Computed values

With ωB97M-V//PBE0-D3(BJ), we obtain for the gas-phase reaction SiF3(NHtBu) → SiF3 + NHtBu (remark: not checked against measurements) a bond dissociation enthalpy at 298 K of 481.1 kJ/mol, a Gibbs free energy change of the reaction at 298 K and 1 bar of 426 kJ/mol, a Gibbs free energy change of the reaction at 500 K and 1 bar of 387 kJ/mol and a Gibbs free energy change of the reaction at 700 K and 1 bar of 348 kJ/mol. Calculations on interstitial oxygen at an asymmetric 70° grain boundary in hexagonal close-packed ruthenium, boundary planes (10 -6 -4 1)/(8 -6 -2 -9) (MLFF-screened site, rank 100 out of 137 counting from the most stable, areal solute concentration 0.99 atoms/nm²) with r2SCAN (remark: not checked against measurements) yield a segregation energy E_seg, referenced to the lowest-energy site in bulk Ru (negative means segregation is favorable) of -0.77 eV. With rev-vdW-DF2, we obtain for aniline adsorbed on TiN(111), with a full layer of O in the places of the next N, and H on one O in three (molecular adsorbate, areal density 1.08 nm⁻²) (remark: not checked against measurements; an idealized termination) a binding energy to the surface (negative if bound) of -0.86 eV. With rev-vdW-DF2//r²SCAN+rVV10, we obtain for the reaction O-H* + MoCl5 → O-MoCl4* + HCl at a full inhibitor layer of butylphosphonic acid (bound by BuPO3H2 + OH* → PC4H10O3* + H2O; 3.4 per nm²), less one molecule per cell, on OH-terminated amorphous SiO₂ (4.1 OH nm⁻²) (1.45 nm² of surface per supercell) (remark: not checked against measurements; from a constrained structure, not a true saddle; one patch of a glass that a learned potential made; the slab has a lower form) a transition-state energy relative to the separated reactants of 0.48 eV, a transition-state energy relative to the adsorbed state of 2.01 eV and an inhibitor-induced shift in transition-state energy (inhibited minus uninhibited surface, each at its best site) of 0.79 eV.